Calculated properties

When Sb substituting for Te in Cu2CdSiS2Te2 [Fmm2] (1 in 8) is calculated with DFT (PBEsol), the substitution energy is 0.89 eV. We ran HISS on a sheet of Hf2VS4Te2 [C2/m] (2 layers) and found that its calculated bandgap is 0.00 eV. When a neutral Sc vacancy (V$_\text{Sc}$) (12-fold site) in Sc$_{3}$CoIn$_{2}$ [P4/mmm] (24-atom cell, from the pure elements) is calculated with MACE-MPA-0 (machine-learned potential), the defect formation energy is 1.45 eV. We ran hybrid DFT (HSE06) on the (100) surface of RuB [Immm] (8.7 Å film) and found that its calculated bandgap is 0.00 eV. When a neutral Zn-on-Cd antisite defect (Zn$_\text{Cd}$) in CdZn$_{5}$S$_{5}$Se [R3] (48-atom cell) is calculated with DFT (r2SCAN), the calculated largest gap near E$_{F}$ is 2.367 eV and the calculated gap between the highest occupied and lowest unoccupied levels is 2.367 eV. We ran DFT (r2SCAN) on a substitutional O impurity at the P site (O$_\text{P}$) (site 2 of 2) in Ga$_{4}$NP$_{2}$As [Cm] (1 in 8) and found that its substitution energy is -0.98 eV. We ran r²SCAN+rVV10 on the (010) surface of Zn$_{2}$HfO$_{4}$ [Pbam] (14.4 Å film) and found that its IP is 6.16 eV. We ran DFT (r2SCAN) on a (110) film of Ni2AgSi (about 8 Å thick (on the ordered crystal's own axes)) and found that its electronic DOS in a window of about ±0.2 eV centered on the Fermi energy is 0.460 states/eV per atom. We ran HSE12s on the (101) surface of Sc$_{2}$RuZn$_{2}$ [I4/mmm] (6.3 Å film) and found that its vacuum work function is 3.28 eV. We ran DFT (r2SCAN) on Zr3SiO [Cmcm] and found that its V/N is 16.5 A^3/atom. When the neutral F self-interstitial (F$_\text{i}$) in ScMnF$_{5}$ [C2/c] (28-atom cell) is calculated with r²SCAN+rVV10, the calculated largest gap near E$_{F}$ is 3.089 eV and the calculated gap between the highest occupied and lowest unoccupied levels is 0.000 eV. We ran hybrid DFT (HSE06) on the (001) surface of RbTlAu$_{2}$I$_{4}$ [I222] (8.7 Å film) and found that its E$_{vac}$ − E$_{CBM}$ is 2.76 eV.